DFT results

Calculations on a surface Zn atom (bonded to 3 O, and to S of the adsorbate; 1.4 Å below the adsorbate-free surface's top heavy atom) beside intact adsorbed H2S on hydroxyl-terminated wurtzite ZnO(0001) with bridging OH at a surface density of 5.6 nm⁻² (0.92 nm⁻² coverage) with r²SCAN ΔSCF on r²SCAN+rVV10 geometries (remark: its lab check passed, but had no case like this; the slab has an unscreened polarization field; the slab's own field lowers the top's lines by roughly 0.2 eV against the substrate's; its calibration, in a metal, may not carry over; at best metastable, as a reacted form is lower; a bond of the surface opens) yield a BE(Zn 2p3/2) relative to E$_{vac}$ of the surface prior to adsorption (single-line experimental calibration) of 1024.52 eV.